LiNbS3 (R3c) was studied in hybrid DFT (HSE06), where its computed band gap equals 1.49 eV.